Calculated properties

Compound & Space group & System & Method & Remark & Ionisation energy [eV] \\
\hline
I1 Nb1 O2 & - & I-site Br in a sheet, dopant: Br, 25% & MGGAC & doubtful & 6.63 \\
C2 Mg1 & P4$_2$/mnm & (1 1 0) slab, 13.9 Å slab & r2SCAN+rVV10 & - & 6.62 \\
Cd1 Cr1 I1 O6 & P312 & (11-20) slab, 10.2 Å slab & DFT (PBEsol) & not the ground state & 5.38 \\
Bi2 Ca1 O4 & Fdd2 & (0 1 0) slab, 11.9 Å slab & SOGGA & - & 4.03 \\